ZnS (No. 136) by DFT-r2SCAN => net spin moment 0.00 μB per atom
Cu2InGaO4 (P-3m1) by DFT-r2SCAN => net spin moment 0.00 μB per atom
3C-SiC by r²SCAN+rVV10 => net spin moment 0.00 μB per atom
BaSr2Ta2Si2N8 (No. 29) by DFT-r2SCAN => net spin moment 0.00 μB per atom
BaCaMgWN4 (P21/m) by DFT-r2SCAN => net spin moment 0.00 μB per atom
BaThO3 (No. 62) by DFT-r2SCAN => net spin moment 0.00 μB per atom
Ti2Ta2O9 (No. 12) by DFT-HSE06 => net spin moment 0.00 μB per atom
Na5Ca2LaN2 (No. 166) by vdW-DF-cx => net spin moment 0.00 μB per atom